DFT results

Task: estimate the r2SCAN with a full core hole result for an O atom (neighbours Zn at 1.92 Å (which has 4 O), Zn at 1.92 Å (3 O), Zn at 1.99 Å (4 O), Zn at 2.08 Å (4 O)) in a-GaZnO (Ga:Zn = 1:5) (pristine structure from quench run 5, 1 eV line broadening, absolute energy scale set by the measured peak of ZnO) (remark: such values missed their lab check; a learned potential made the glass).
Answer: onset of the O K-edge absorption (where the cross-section reaches 0.25 Mb) 532.18 eV, centroid of the O K-edge absorption (over 528 to 548 eV) 538.59 eV and peak energy of the O K-edge absorption (the only peak) 537.4 eV